Calculated properties

With DFT-r2SCAN, we obtain for Tm6BaGe7O24 (space group #11) a mean electron mass of 0.45 m_e.
With DFT-r2SCAN, we obtain for Zr3SiC2 (space group #194) a volume of 15 Å³/atom.
Calculations on Ag6ZnGa5 (space group C2/m) with DFT-r2SCAN yield a states at the Fermi level per eV per atom of its element (Ag 4d) of 0.061, a states at the Fermi level per eV per atom of its element (Zn 3d) of 0.008, a states at the Fermi level per eV per atom of its element (Ga 4s) of 0.12 and a states at the Fermi level per eV per atom of its element (Ga 4p) of 0.36.
Calculations on ScCsBr4 (space group #15) with r²SCAN+rVV10 yield a mean electron mass of 8.30 m_e.
With DFT-r2SCAN, we obtain for SrMgAgAu2 (space group I-4m2) a width of hyperbolic range of 0.00 eV and a mean interband ε2 from 800 to 2500 nm of 36.
Calculations on AlZn7Ca2 (space group #115) with DFT-r2SCAN (remark: metallic, and in good metals electrons carry most of the heat) yield a bulk over shear modulus of 2.64, a longitudinal sound speed of 4.36 km/s, a transverse sound speed of 2.19 km/s, a mean sound speed of 2.45 km/s, a Debye temperature of 275 K and a minimum lattice thermal conductivity of 0.69 W/(m K).
With DFT-r2SCAN, we obtain for Cs5AmO6 (space group C2/m) an electron density of states mass of 6.7 m_e, an effective density of conduction states at 300 K of 4.3e+20 per cm³, a distance to the next conduction band of its spin of 0.00 eV, a distance to the conduction bottom of the other spin of 0.97 eV, a hole mass of 13 m_e and a hole density of states mass of 6.6 m_e.
With r²SCAN+rVV10 shifted to the HSE06 gap, we obtain for C14H16Cl2N4O4 (space group #15) a refractive index at long wavelengths of 1.76, an electronic permittivity of 3.10, a refractive index at 589 nm of 1.81, a birefringence at long wavelengths of 0.242, a birefringence at 589 nm of 0.283 and a Abbe number of 21.